With CCSD(T)//ωB97X-D3(BJ), we obtain for the gas-phase dissociation SeCl(NiPr2) → SeCl + NiPr2 (remark: not checked against measurements) a bond dissociation energy D_0 of 2.39 eV.
Calculations on a Ga atom (bonded to 5 O; 3.14 Å from the defect) at an O vacancy (charge +2; the missing O was bonded to 3 In and 1 Ga; nearest metals In at 2.4 Å, In at 2.4 Å, Ga at 2.5 Å, In at 2.6 Å and Ga at 3.1 Å) in In-Ga-O in the amorphous phase (In:Ga at. ratio 1:1) with r2SCAN meta-GGA (remark: such values missed their lab check; a learned potential made the glass; includes a lasting rearrangement of the glass) yield a quadrupole interaction constant C_Q of the ⁷¹Ga nucleus of -14.4 MHz and an EFG asymmetry parameter η of 0.87.
Calculations on an O atom (bonded to 3 Ga; 2.80 Å from the defect) at an O vacancy holding one H (charge -1; as H on metal; the missing O was bonded to 3 Ga; nearest metals Ga at 1.8 Å, Ga at 1.8 Å, Ga at 2.5 Å, Ga at 3.4 Å and Ga at 3.7 Å) in amorphous Ga-Zn oxide (Ga:Zn = 5:1) with LAK on r²SCAN geometries (remark: such values missed their lab check; a learned potential made the glass; metals trap two of the electrons) yield a ¹⁷O quadrupolar coupling constant C_Q of 4.49 MHz.
With r²SCAN-D4/SMD//B3LYP-D4, we obtain for the aqueous cleavage of the Zn-O bond of Zn(OH)(H2O)2-OZn(OH)(H2O)2 (a cluster model of an oxide of In, Ga, Zn or Sn, such as IGZO or ITO) by NH2OH (by its O) (plus 3 explicit H2O, etchant conc. 1 M, route beginning with attachment of the incoming group to the metal) (remark: this method missed its lab check; the metal has fewer neighbors than in many solids, so may react far more easily than its film; the metal may hold too few waters; ωB97M-V's barriers on metals are below measured ones; forms with a further bridge, which can be much lower, were left out) an overall free-energy barrier ΔG‡ (25 °C, largest climb from the reactants or any earlier minimum, even an off-pathway one) of 30.2 kJ/mol and a decadic logarithm of the Eyring–Polanyi rate per bond in s⁻¹ at 25 °C with etchant at 1 mol dm⁻³ of 7.5.